Formula & Space group & Theory & Result \\
\hline
hexagonal Zr$_{2}$SbP & P6$_{3}$/mmc, No. 194 & r2SCAN & unscreened Drude plasma frequency ħω_p 2.52 eV; minimum Drude plasma frequency over polarization directions 2.30 eV; lowest bulk plasmon energy 18.01 eV; opaque-surface solar absorptance α$_{sol}$ 48 %; visible light transmittance of a 10 nm film 28 %; hyperbolic window width 0.00 eV \\
tetragonal Nb$_{2}$MnPd & P4/mmm, No. 123 & r2SCAN & unscreened Drude plasma frequency ħω_p 4.39 eV; minimum Drude plasma frequency over polarization directions 2.21 eV; lowest bulk plasmon energy 14.23 eV; plasmonic FOM (−Re ε/Im ε) at 633 nm 0.19; opaque-surface solar absorptance α$_{sol}$ 36 %; visible light transmittance of a 10 nm film 16 % \\
monoclinic Pd$_{4}$Au$_{5}$Zn$_{2}$ & P2/m, No. 10 & r2SCAN & unscreened Drude plasma frequency ħω_p 6.32 eV; minimum Drude plasma frequency over polarization directions 5.92 eV; plasmonic FOM (−Re ε/Im ε) at 633 nm 0.37; opaque-surface solar absorptance α$_{sol}$ 34 %; visible light transmittance of a 10 nm film 29 %; hyperbolic window width 0.00 eV \\
rhombohedral CaCu$_{5}$ & R32, No. 155 & r2SCAN & unscreened Drude plasma frequency ħω_p 4.60 eV; minimum Drude plasma frequency over polarization directions 3.95 eV; lowest bulk plasmon energy 9.87 eV; plasmonic FOM (−Re ε/Im ε) at 633 nm 0.61; opaque-surface solar absorptance α$_{sol}$ 35 %; visible light transmittance of a 10 nm film 38 % \\